DFT results

Formula & Space group & Theory & Result \\
\hline
CaCuAgSi2 & #119 & r²SCAN & Cu 3d electron count per atom (filled states) 9.7; centre of gravity of the occupied Cu 3d states with respect to the Fermi energy -3.24 eV; Ag 4d electron count per atom (filled states) 9.7; centre of gravity of the occupied Ag 4d states with respect to the Fermi energy -5.77 eV; Si 3p electron count per atom (filled states) 3.5; centre of gravity of the occupied Si 3p states with respect to the Fermi energy -3.08 eV \\
Y2CoRh & #123 & r²SCAN & Y 4d electron count per atom (filled states) 2.1; centre of gravity of the occupied Y 4d states with respect to the Fermi energy -2.00 eV; Co 3d electron count per atom (filled states) 7.8; centre of gravity of the occupied Co 3d states with respect to the Fermi energy -1.71 eV; Rh 4d electron count per atom (filled states) 8.4; centre of gravity of the occupied Rh 4d states with respect to the Fermi energy -2.29 eV \\
CaTcIrSi2 & #119 & r²SCAN & Tc 4d electron count per atom (filled states) 6.6; centre of gravity of the occupied Tc 4d states with respect to the Fermi energy -2.05 eV; Ir 5d electron count per atom (filled states) 8.2; centre of gravity of the occupied Ir 5d states with respect to the Fermi energy -3.17 eV; Si 3p electron count per atom (filled states) 3.0; centre of gravity of the occupied Si 3p states with respect to the Fermi energy -3.64 eV \\
K3CdMn2F9 & #164 & r²SCAN+U & F 2p electron count per atom (filled states) 5.8; centre of gravity of the occupied F 2p states with respect to the top of the valence band -4.18 eV \\
Mg3InGa & #11 & r²SCAN & Ga 4p electron count per atom (filled states) 2.9; centre of gravity of the occupied Ga 4p states with respect to the Fermi energy -2.93 eV \\
CaFe4P12 & #204 & r²SCAN & Fe 3d electron count per atom (filled states) 7.1; centre of gravity of the occupied Fe 3d states with respect to the Fermi energy -1.56 eV; P 3p electron count per atom (filled states) 3.5; centre of gravity of the occupied P 3p states with respect to the Fermi energy -3.98 eV \\
C10H10Cl4OTi2 & #14 & r²SCAN+rVV10 & Ti 3d electron count per atom (filled states) 2.2; centre of gravity of the occupied Ti 3d states with respect to the top of the valence band -2.59 eV; H 1s electron count per atom (filled states) 0.7; centre of gravity of the occupied H 1s states with respect to the top of the valence band -5.72 eV; C 2p electron count per atom (filled states) 2.9; centre of gravity of the occupied C 2p states with respect to the top of the valence band -4.15 eV \\
YZrRu4 & #216 & r²SCAN & Y 4d electron count per atom (filled states) 2.1; centre of gravity of the occupied Y 4d states with respect to the Fermi energy -2.53 eV; Zr 4d electron count per atom (filled states) 2.8; centre of gravity of the occupied Zr 4d states with respect to the Fermi energy -2.33 eV; Ru 4d electron count per atom (filled states) 7.2; centre of gravity of the occupied Ru 4d states with respect to the Fermi energy -2.72 eV \\
Ni5AlSb & #123 & r²SCAN & Ni 3d electron count per atom (filled states) 8.9; centre of gravity of the occupied Ni 3d states with respect to the Fermi energy -1.90 eV; Al 3p electron count per atom (filled states) 2.5; centre of gravity of the occupied Al 3p states with respect to the Fermi energy -4.18 eV; Sb 5s electron count per atom (filled states) 1.6; centre of gravity of the occupied Sb 5s states with respect to the Fermi energy -10.41 eV \\
K4BaF6 & #167 & r²SCAN & K 3p electron count per atom (filled states) 6.0; centre of gravity of the occupied K 3p states with respect to the top of the valence band -10.39 eV; Ba 5p electron count per atom (filled states) 5.9; centre of gravity of the occupied Ba 5p states with respect to the top of the valence band -8.59 eV; F 2p electron count per atom (filled states) 5.8; centre of gravity of the occupied F 2p states with respect to the top of the valence band -0.72 eV \\
CaPtCuGe2 & #119 & r²SCAN & Ge 4p electron count per atom (filled states) 3.3; centre of gravity of the occupied Ge 4p states with respect to the Fermi energy -3.54 eV \\
BaNiSn3 & #31 & r²SCAN & Ba 5p electron count per atom (filled states) 6.0; centre of gravity of the occupied Ba 5p states with respect to the Fermi energy -13.72 eV; Ni 3d electron count per atom (filled states) 8.9; centre of gravity of the occupied Ni 3d states with respect to the Fermi energy -2.07 eV; Sn 5s electron count per atom (filled states) 1.6; centre of gravity of the occupied Sn 5s states with respect to the Fermi energy -7.10 eV \\
Nb14RhSn & #65 & r²SCAN & Nb 4d electron count per atom (filled states) 4.2; centre of gravity of the occupied Nb 4d states with respect to the Fermi energy -1.80 eV; Rh 4d electron count per atom (filled states) 8.2; centre of gravity of the occupied Rh 4d states with respect to the Fermi energy -3.03 eV; Sn 5s electron count per atom (filled states) 1.2; centre of gravity of the occupied Sn 5s states with respect to the Fermi energy -8.53 eV \\
Ti6AlGe & #187 & r²SCAN & Ge 4p electron count per atom (filled states) 3.3; centre of gravity of the occupied Ge 4p states with respect to the Fermi energy -3.40 eV \\
Mg4Co7As6 & #229 & r²SCAN & Co 3d electron count per atom (filled states) 8.0; centre of gravity of the occupied Co 3d states with respect to the Fermi energy -1.82 eV; As 4s electron count per atom (filled states) 1.7; centre of gravity of the occupied As 4s states with respect to the Fermi energy -12.07 eV; As 4p electron count per atom (filled states) 4.0; centre of gravity of the occupied As 4p states with respect to the Fermi energy -4.55 eV \\
YNiCuSn & #216 & r²SCAN & Y 4d electron count per atom (filled states) 2.5; centre of gravity of the occupied Y 4d states with respect to the Fermi energy -2.61 eV; Ni 3d electron count per atom (filled states) 9.0; centre of gravity of the occupied Ni 3d states with respect to the Fermi energy -1.46 eV; Cu 3d electron count per atom (filled states) 9.7; centre of gravity of the occupied Cu 3d states with respect to the Fermi energy -3.30 eV \\